DFT results

monoclinic HfO₂ (010) surface, 10.3 Å film | HSE06@PBE | calculated band gap: 3.29 eV; vs experiment: bulk HfO2 (monoclinic, P21/c): band gap = 6.0 eV (approximate)
rock-salt ZrC (110) surface, 6.6 Å film | r2SCAN meta-GGA | DOS within ~0.2 eV of E_F: 0.167 states/eV per atom
rhombohedral InBP₂ (112̄0) surface in R3m, 7.3 Å film | DFT (PBEsol) | surface energy: 0.23 J m-2
B20 RhGe, Sb atom occupying a Ge lattice site (Sb(Ge)), 1 in 16 | rev-vdW-DF2 (remark: doubtful: it includes the strain energy of another functional's geometry) | substitution energy E_sub: 0.76 eV
PbSiC2 in P63mc | SevenNet-l3i5 (machine-learned potential) | ΔE_f: 0.84 eV per atom
monoclinic ordered Si₂.₅Ge₀.₅N₄ in Pm | DFT (PBEsol) | mixing enthalpy with respect to P63/m Si₃N₄ and P63/m Ge₃N₄: 9.619 meV atom⁻¹
trigonal TiSnSe₄ in P3̄m1 | PW91 (remark: doubtful: it includes the strain energy of another functional's geometry) | ΔE_f: -0.68 eV per atom
α-cristobalite SiO₂ (001) surface in P4₁2₁2, 10.6 Å film | HSE06@PBE | calculated band gap: 5.48 eV; vs experiment: bulk SiO2 (phase not stated): band gap = 9.0 eV (300 K)
orthorhombic TiNiTaCo₆Al₃ in Pmm2 | DFT (PBEsol) | calculated band gap: 0.00 eV
monoclinic TiTa₃O₈ in P2/m | DFT (PBEsol) | mean interatomic distance between tantalum and its 6 nearest neighbouring atoms: 2.036 Å
trigonal NbW₂ (101̄0) surface in P3̄m1, 3.9 Å film | PET-OMat-S (machine-learned potential) | surface energy: 3.16 J m-2
PdAsSe, (110) film, about 9 Å thick | DFT (PBEsol) | length of lattice vector a: 6.078 Å | lattice parameter b: 8.595 Å | average nearest-neighbor distance: 2.422 Å | geometric thickness (center to center of the outermost atoms): 8.429 Å
trigonal KNaTeO₃ in P3 | DFT (PBEsol) (remark: doubtful: the cell and its end members may not have kept one structure) | mixing enthalpy with respect to P3̄ K₂TeO₃ and P3̄ Na₂TeO₃: 16.78 meV atom⁻¹
rhombohedral CdZn₂S₃ in R3 | DFT (PBE) | calculated width of the largest electronic gap close to E_F: 1.563 eV | calculated electronic gap between occupied and empty levels: 1.563 eV
CrTiN2 in P4/mmm, (110) surface, 8.3 Å film | DFT-LDA (remark: doubtful: it includes the strain energy of another functional's geometry) | surface energy: 1.73 J m-2
rhombohedral Zr₂N₂ClBr in R3m, 2D slab, 3 layers | HSE06 hybrid DFT (remark: doubtful) | CBM depth below vacuum: 5.02 eV